Calculations on ZnNi<sub>2</sub>Ge<sub>2</sub> [P-3m1, #164] with DFT-r2SCAN yield a real part of the relative permittivity at 633 nm of 1.8 and an imaginary part of the relative permittivity at 633 nm of 24.
Calculations on Cr<sub>3</sub>WP<sub>6</sub>O<sub>24</sub> [P1, #1] with r²SCAN+U shifted to the HSE06 gap yield a theoretical absorption threshold measured from the band-gap energy of 0.04 eV, a direct absorption onset at α = 10 μm⁻¹ of 2.19 eV, a direct-transition absorption coefficient α(589 nm) of 0.95 per μm and a maximum theoretical PV efficiency for a 0.5-micrometer-thick absorber (direct absorption only) of 20.4 %.
With r²SCAN+rVV10, we obtain for C<sub>12</sub>H<sub>12</sub>CdN<sub>4</sub>O<sub>5</sub>S [P-1, #2] a mean Bader effective charge Q<sub>B</sub> of Cd of 1.35 e, a mean Bader effective charge Q<sub>B</sub> of C of 0.56 e, a mean Bader effective charge Q<sub>B</sub> of O of -1.27 e, a mean Bader effective charge Q<sub>B</sub> of N of -1.34 e, a mean Bader effective charge Q<sub>B</sub> of H of 0.27 e and a mean Bader effective charge Q<sub>B</sub> of S of 0.30 e.
Calculations on TaNi14Zn [P4/mmm] with DFT-r2SCAN yield a total spin moment (SOC included) of 6.94 μB per formula unit.
With r²SCAN+U, we obtain for CoCaTeO<sub>5</sub> [C2/c, #15] a net spin moment of 0.00 μ_B/atom.
With DFT-r2SCAN, we obtain for CsTa₃O₆(SeO₃)₂ [P3̄m1, trigonal] an in-plane (ab) hole effective mass of 1.9 m₀.
With DFT-r2SCAN, we obtain for Mg<sub>3</sub>Y<sub>5</sub> [P4/mmm, #123] an average Bader volume of Y of 26.8 Å³ and an average Bader volume of Mg of 32.1 Å³.
Calculations on ScLaO<sub>3</sub> [P6<sub>3</sub>/mmc, #194] with r²SCAN + SOC yield a spin splitting of the valence band of 0.00 meV, a VB spin-splitting coefficient α of 0.00 eV Å, a spin-orbit-induced spin splitting in the conduction band of 0.00 meV and a conduction-band spin-splitting constant α of 0.00 eV Å.